Calculated properties

Within ωB97M-V//ωB97X-D3(BJ), gaseous Ir(hfac)(C2H4)2 (name: bis(ethylene)(hexafluoroacetylacetonato)iridium) (remark: not checked against measurements) is found to have a VIE of 7.87 eV, an adiabatic ionisation energy of 7.65 eV, a vertical EA of 1.37 eV, an adiabatic electron affinity of 1.84 eV and a vertical photodetachment energy of the anion of 2.17 eV.
Within transition-state theory on rev-vdW-DF2//r2SCAN+rVV10, the reaction O-H* + MoF6 → O-MoF5* + HF at a full inhibitor layer of acetic acid (bound by AcOH + OH* → C2H3O2* + H2O; 3.4 per nm²) on amorphous SiO2 with 4.1 OH per nm² (1.45 nm² cell, gas at 10 Pa) (remark: not checked against measurements; one patch of a glass that a learned potential made; the slab has a lower form; with estimated vibrations) is found to have a base-10 logarithm of the unimolecular rate constant from the adsorbed state in s⁻¹ at 400 °C of -2.3.
Within r²SCAN, an unsupported nanowire of diameter 1.27 nm with its axis along [111], made of nickel monoaluminide (Pm$\bar{3}$m) (wire stoichiometry Al$_{27}$Ni$_{27}$, 54 atoms in the 1D unit cell) is found to have a N(E$_F$) of 0.501 states/(eV atom).
the surface reaction CH$_3$* + O* ⟶ CH$_2$* + OH* on the Mo(321) slab was studied in harmonic transition-state theory on RPBE//rev-vdW-DF2, where its log10 of the forward reaction rate per site in s⁻¹ at unit coverages and 200 °C equals -0.3, its log10 of the forward reaction rate per site in s⁻¹ at unit coverages and 300 °C equals 2.0, its log10 of the forward reaction rate per site in s⁻¹ at unit coverages and 400 °C equals 3.6 and its log10(k$_{rev}$/s⁻¹) at 300 °C, per site at unit coverages equals 7.8.